DFT results

| Crystal | Space group | System | Theory | Remark | Density of states N(E) averaged over approximately E_F ± 0.2 eV [states/eV per atom] |
|---|---|---|---|---|---|
| Au2Ag3 | - | (0001) film, about 12 Å thick ({111} on the underlying cubic axes) | r²SCAN | - | 0.285 |
| YAlSi₂ (101̄1) surface | P3̄m1, #164 | thickness t = 13.5 Å | HSE06 | doubtful | 0.372 |